Compound; Symmetry; Functional; Remark; E_f [eV atom⁻¹]; lab value
orthorhombic MoSi8Ti2V; C222, #21; PBEsol; -; -0.61; -
Na2Au; I4/mcm; LDA; doubtful: it includes the strain energy of another functional's geometry; -0.24; -
Cr2Tl; I4/mmm; r²SCAN; -; 0.79; -
WO3; P4/nmm; rSCAN; doubtful: it includes the strain energy of another functional's geometry; -2.32; WO3 (monoclinic, P21/c): formation enthalpy -842.7 kJ/mol (298 K)
orthorhombic As2O3 (arsenic(III) oxide); Fdd2, #43; r2SCAN+rVV10; doubtful: it includes the strain energy of another functional's geometry; -1.31; As2O3 (phase not stated): formation enthalpy -157 kcal/mol (298 K)
trigonal CdHg5S6; P31m, #157; PBE; -; -0.23; -
monoclinic ordered Cd0.25Mg0.5Zn0.25O; Pm, #6; MACE-MPA-0 (machine-learned potential); -; -2.04; -
rhombohedral MnSe3Ti; R3m, #160; LDA; "not the ground state; doubtful: it includes the strain energy of another functional's geometry"; -0.74; -